1. h-BN (space group P63/mmc), C on N's site next to a vacancy of N, at the measured lattice, charge +1, spin 1/2, about Cs symmetry, nucleus: B with 2 N at 1.43 to 1.44 Å and 1 C at 1.54 Å, 1.54 Å from the atom with the most spin: r2SCAN on HSE06 geometries quadrupole coupling eQVzz/h of ¹¹B 4.05 MHz, net spin on the atom (in its Voronoi cell) 0.019 electrons